When the (131) surface of SrNiCu4 in Cmmm (no spin) is calculated with r2SCAN, the electron work function is 3.38 eV.

When Zn4Ti3Ge3O16 in P1 is calculated with r2SCAN, the static dielectric constant is 18.8.

When BaCu3 in R-3m is calculated with r2SCAN, the average surface energy of the equilibrium crystal shape is 0.78 J m-2, the relative area of the most exposed facet family in the Wulff construction is 34 %, the Wulff shape flatness is 1.09, the elongation of the Wulff polyhedron is 1, the Wulff shape sphericity Ψ is 0.95 and the E_form (5 nm NP) is 0.103 eV/atom.

When MgPd4 in P213 is calculated with r2SCAN, the K0 is 143 GPa.